DFT results

W on Hf's site near the interface of amorphous HfO2 on monolayer WS2, 2.8 Å into the amorphous HfO2 from interface 1, at a site bonded to 6 O
functional: HISS
remark: one site in one model; shallow levels aren't counted
stable defect charge at E_F = E_V of 1L-WS2: 2 e
lowest-energy charge state when the Fermi level is at the conduction band edge of the WS2 monolayer: 1 e